Relaxed structures from a DFT study of Ga on Al's site next to a vacancy of O in Al2O3 (C2/m)

They can include metastable forms and reference structures, such as a clean host or a free molecule. Learned potentials proposed many of the starting structures, and made any amorphous part.

A periodic cell (Al151GaO227, charge -2), relaxed in r2SCAN:
379
Lattice="-2.7301 11.64 10.9047 -11.8089 -11.64 0 1.8093 -4.365 16.3571" pbc="T T T"
Al -2.12 -1.456 0.998
O -12.085 -10.188 1.334
O -6.18 -5.818 1.317
Al -5.244 -4.361 1.604
O -8.332 -7.273 2.133
O -2.429 -2.913 2.129
O -2.433 -0.001 2.138
O -10.739 -11.638 3.32
O -10.738 -8.734 3.326
O -4.849 -4.361 3.308
O -4.847 -1.449 3.313
Al -7.93 -7.273 3.841
Al -7.932 -4.36 3.842
Al -2.022 -2.912 3.836
Al -2.026 -0.003 3.845
Al -2.029 2.908 3.848
O -6.995 -5.817 4.121
O -7 -2.902 4.123
O -1.081 -1.456 4.11
O -1.088 1.454 4.129
Al -11.057 -10.19 4.464
Al -11.055 -7.278 4.461
Al -5.147 -5.814 4.452
Al -5.151 -2.908 4.453
Al -5.164 0.001 4.455
O -9.221 -10.183 5.085
O -9.221 -7.278 5.088
O -9.227 -4.365 5.086
O -3.322 -2.911 5.059
O -3.329 0.006 5.078
O -3.325 2.902 5.088
O -11.21 -11.639 5.821
O -11.212 -8.734 5.822
O -5.318 -7.283 5.794
O -11.209 -5.83 5.818
O -5.321 -4.362 5.803
O -5.325 -1.44 5.797
O -5.321 1.455 5.819
Al -9.369 -11.633 6.441
Al -9.378 -5.82 6.449
Al -9.389 -2.908 6.446
Al -3.476 -1.45 6.439
Al -3.476 4.357 6.448
Al -9.378 -8.729 6.453
Al -3.481 -4.364 6.474
Al -3.48 1.446 6.457
O -1.64 -1.444 6.727
O -7.536 -8.724 6.77
O -7.539 -5.819 6.768
O -13.427 -4.396 6.781
O -7.545 -2.907 6.768
O -7.553 -0.001 6.771
O -1.636 1.446 6.77
O -1.631 4.348 6.777
Al -6.592 -7.269 7.061
Al -12.498 -5.842 7.069
Al -6.602 -4.361 7.065
Al -0.672 -2.879 7.057
Al -6.604 -1.453 7.06
Al -0.696 -0.011 7.08
Al -6.616 1.454 7.063
Al -0.698 2.893 7.071
O -3.808 -5.858 7.526
O -3.812 -2.87 7.526
O -9.692 -10.181 7.583
O -9.697 -7.275 7.585
O -9.696 -4.366 7.585
O -9.705 -1.454 7.583
O -3.793 -0.005 7.585
O -3.793 2.9 7.585
O -3.782 5.8 7.589
O -0.057 -2.668 8.656
O -12.117 -8.736 8.78
O -6.221 -7.278 8.771
O -12.102 -5.837 8.778
O -6.257 -4.363 8.78
O -12.109 -2.922 8.776
O -6.229 -1.448 8.77
O -0.318 0.033 8.787
O -6.218 1.458 8.769
O -6.211 4.363 8.77
Al -9.303 -10.193 9.296
Al -9.298 -7.282 9.295
Al -3.44 -5.591 9.276
Al -9.291 -4.366 9.293
Al -3.447 -3.135 9.276
Al -9.301 -1.45 9.29
Al -3.379 -0.096 9.297
Al -9.305 1.46 9.288
Al -3.394 2.871 9.293
Al -3.387 5.8 9.293
Al -3.369 8.714 9.312
O -8.364 -11.647 9.571
O -8.363 -8.738 9.579
O -8.37 -5.827 9.589
O -8.373 -2.903 9.589
O -2.473 -1.583 9.564
O -8.371 0.009 9.58
O -2.476 1.408 9.587
O -8.367 2.915 9.578
O -2.46 4.338 9.585
O -2.445 7.249 9.608
O -2.449 10.182 9.607
Ga -0.826 -4.37 9.741
Al -6.519 -8.729 9.909
Al -12.426 -7.288 9.914
Al -6.522 -5.825 9.919
Al -12.416 -4.377 9.908
Al -6.525 -2.903 9.919
Al -12.42 -1.459 9.904
Al -0.609 -1.467 9.921
Al -6.523 0 9.909
Al -0.628 1.448 9.926
Al -6.523 2.909 9.905
Al -6.52 5.821 9.901
O -10.587 -10.164 10.547
O -10.591 -7.278 10.542
O -10.59 -4.368 10.54
O -10.594 -1.454 10.539
O -4.694 0.001 10.536
O -10.594 1.458 10.539
O -4.692 2.908 10.537
O -4.688 5.816 10.534
O -4.685 8.728 10.54
O -10.558 -13.033 10.571
O -4.74 -5.871 10.588
O -4.744 -2.852 10.588
O -6.678 -10.183 11.265
O -6.705 -7.295 11.275
O -12.579 -5.825 11.272
O -6.7 -4.362 11.276
O -12.579 -2.913 11.272
O -6.71 -1.428 11.276
O -12.579 0 11.277
O -0.776 0.051 11.281
O -6.684 1.463 11.265
O -0.779 2.918 11.275
O -6.681 4.367 11.265
O -6.679 7.274 11.266
O -0.73 -2.671 11.402
Al -10.74 -11.644 11.907
Al -10.746 -8.737 11.9
Al -4.858 -7.267 11.896
Al -10.749 -5.824 11.901
Al -4.848 -4.364 11.878
Al -10.752 -2.912 11.9
Al 1.041 -2.914 11.907
Al -4.86 -1.46 11.899
Al -10.755 0.002 11.901
Al -4.846 1.448 11.894
Al -10.751 2.911 11.902
Al -4.847 4.362 11.896
Al -4.847 7.275 11.896
O -8.89 -11.617 12.239
O -8.909 -8.727 12.241
O -8.913 -5.817 12.239
O -2.976 -4.364 12.162
O -8.916 -2.908 12.238
O -8.92 0.008 12.233
O -3.012 1.457 12.239
O -8.911 2.911 12.225
O -3.006 4.365 12.225
O -3.006 7.275 12.229
O -3.006 10.184 12.231
O -3.036 -7.295 12.252
O -3.037 -1.434 12.255
Al -7.956 -10.173 12.522
Al -7.977 -7.272 12.524
Al -2.066 -5.844 12.502
Al -7.973 -4.361 12.525
Al -2.068 -2.885 12.506
Al -7.984 -1.448 12.522
Al -13.875 -0.003 12.519
Al -2.066 -0.002 12.517
Al -7.971 1.457 12.515
Al -2.07 2.908 12.519
Al -7.973 4.367 12.51
Al -2.067 5.819 12.51
Al -2.066 8.729 12.513
O -11.058 -10.178 13.045
O -5.183 -8.734 13.037
O -11.061 -7.277 13.035
O -11.064 -4.367 13.035
O -11.065 -1.454 13.034
O -5.184 0.007 13.039
O -11.069 1.457 13.037
O -5.165 2.91 13.033
O -5.159 5.821 13.03
O -5.169 -5.809 13.052
O -5.169 -2.918 13.053
O 0.809 -1.423 13.076
O -7.558 -10.178 14.233
O -7.568 -7.271 14.231
O -1.693 -5.818 14.228
O -7.573 -4.361 14.232
O -13.463 -2.912 14.212
O -1.694 -2.91 14.231
O -7.575 -1.451 14.228
O -1.667 0.001 14.23
O -7.573 1.458 14.221
O -1.663 2.907 14.224
O -7.572 4.368 14.213
O -1.655 5.82 14.21
Al -10.656 -10.185 14.747
Al -4.765 -8.728 14.737
Al -10.656 -7.276 14.739
Al -4.759 -5.818 14.748
Al -10.658 -4.365 14.741
Al -4.758 -2.908 14.749
Al -10.658 -1.454 14.739
Al -4.763 0.003 14.741
Al -10.662 1.456 14.743
Al -4.755 2.912 14.74
Al -4.751 5.822 14.737
Al -10.641 -13.091 14.769
Al 1.147 -4.37 14.757
O -9.717 -8.729 15.034
O -3.828 -7.278 15.043
O -9.72 -5.82 15.028
O -3.825 -4.364 15.046
O -9.721 -2.909 15.027
O -3.828 -1.449 15.045
O -9.722 0.002 15.025
O -3.821 1.456 15.031
O -9.726 2.91 15.026
O -3.811 4.365 15.01
O -3.812 7.275 15.034
O -9.72 -14.557 15.063
O -9.713 -11.629 15.066
Al -7.878 -11.636 15.364
Al -7.881 -8.726 15.365
Al -1.981 -7.274 15.351
Al -7.883 -5.816 15.365
Al -1.984 -4.365 15.354
Al -7.883 -2.906 15.364
Al -13.779 -1.46 15.358
Al -1.983 -1.455 15.358
Al -7.882 0.006 15.363
Al -1.98 1.455 15.364
Al -7.883 2.916 15.356
Al -1.97 4.367 15.356
Al -1.966 7.273 15.355
O -6.049 -11.64 15.993
O -6.051 -8.727 15.994
O -11.948 -7.284 15.973
O -6.053 -5.817 15.997
O -11.946 -4.366 15.982
O -0.152 -4.366 16
O -6.054 -2.906 15.996
O -0.145 -1.458 16.001
O -11.949 -1.449 15.974
O -6.054 0.003 15.991
O -0.143 1.449 15.992
O -6.053 2.908 15.978
O -6.05 5.827 15.962
O -8.039 -13.095 16.731
O -8.033 -10.187 16.729
O -8.041 -7.275 16.726
O -2.139 -5.822 16.727
O -8.041 -4.363 16.725
O -2.14 -2.908 16.732
O -8.043 -1.45 16.723
O -2.137 -0.002 16.729
O -8.038 1.461 16.719
O -2.131 2.905 16.725
O -2.123 5.815 16.692
O -2.124 8.732 16.694
Al -0.291 2.898 17.345
Al -6.201 4.362 17.342
Al -6.209 -10.181 17.355
Al -6.213 -7.27 17.356
Al -12.107 -5.826 17.355
Al -6.214 -4.359 17.356
Al -12.108 -2.909 17.356
Al -0.311 -2.912 17.359
Al -6.214 -1.447 17.356
Al -0.306 -0.006 17.359
Al -6.206 1.466 17.359
O -4.368 4.351 17.63
O -10.271 -11.649 17.692
O -10.255 -8.748 17.667
O -4.373 -7.271 17.679
O -10.26 -5.822 17.665
O -4.374 -4.36 17.682
O -10.261 -2.91 17.664
O -4.374 -1.451 17.683
O -10.256 0.015 17.662
O -4.366 1.457 17.673
O -4.338 7.274 17.732
Al -9.332 -13.102 17.977
Al -9.326 -10.197 17.973
Al -9.342 -7.282 17.97
Al -3.436 -5.816 17.966
Al -9.338 -4.365 17.972
Al -3.437 -2.905 17.971
Al -9.342 -1.45 17.969
Al -3.435 0.004 17.973
Al -9.326 1.465 17.97
Al -3.426 2.915 17.982
Al -3.401 5.786 17.961
O -6.524 -8.727 18.491
O -6.529 -5.815 18.491
O -12.408 -4.368 18.476
O -6.53 -2.903 18.489
O -0.623 -1.459 18.498
O -12.364 -1.433 18.46
O -6.527 0.008 18.488
O -0.614 1.446 18.49
O -6.521 2.916 18.487
O -0.553 4.337 18.459
O -2.782 5.571 19.559
O -8.926 -10.19 19.68
O -8.936 -7.276 19.676
O -8.937 -4.366 19.678
O -3.045 -2.906 19.679
O -8.939 -1.457 19.676
O -3.047 -0.006 19.683
O -8.937 1.454 19.676
O -3.05 2.869 19.69
Al -12.056 -7.277 20.186
Al -6.133 -5.812 20.2
Al -12.087 -4.369 20.214
Al -6.138 -2.893 20.199
Al -12.06 -1.462 20.187
Al -6.131 0.037 20.199
Al -0.22 1.453 20.202
Al -6.107 3.006 20.199
O -11.088 -8.733 20.476
O -11.107 -5.822 20.472
O -5.2 -4.352 20.481
O -11.11 -2.915 20.472
O -5.203 -1.435 20.487
O 0.724 -0.004 20.487
O -5.208 1.498 20.49
O -5.2 4.492 20.467
Al -9.257 -8.73 20.812
Al -9.274 -5.82 20.811
Al -9.278 -2.911 20.81
Al -3.356 -1.454 20.819
Al -9.263 -0.001 20.81
Al -3.36 1.452 20.827
Al -3.336 4.371 20.822
O -7.428 -5.819 21.443
O -7.43 -2.908 21.444
O -7.426 0 21.443
O -1.507 1.422 21.448
O -7.419 2.914 21.44
O -1.477 4.293 21.473
O -1.456 7.271 21.535
O -9.412 -7.281 22.175
O -9.419 -4.367 22.173
O -9.418 -1.455 22.174
O -3.512 -0.017 22.179
O -3.504 2.85 22.183
O -3.457 5.573 22.306
Al -7.588 -4.364 22.801
Al -7.588 -1.452 22.799
Al -7.577 1.464 22.795
Al -1.66 2.904 22.809
Al -1.688 5.816 22.811
O -5.746 -1.456 23.134
O -5.744 1.451 23.142
O -11.635 -5.833 23.157
O -11.637 -2.904 23.159
Al -10.711 -7.289 23.423
Al -10.719 -4.368 23.419
Al -10.713 -1.448 23.426
Al -4.805 -0.002 23.42
Al -4.797 2.911 23.414
O -7.899 -2.908 23.939
O -7.9 0.002 23.938
O -1.918 4.323 23.977
O -2.007 7.271 23.975
O -10.297 -4.368 25.131
O -10.3 -1.45 25.137
O -4.398 2.908 25.128
Al -7.494 0.004 25.642
O -6.556 1.457 25.936
Al -10.613 -2.912 26.263
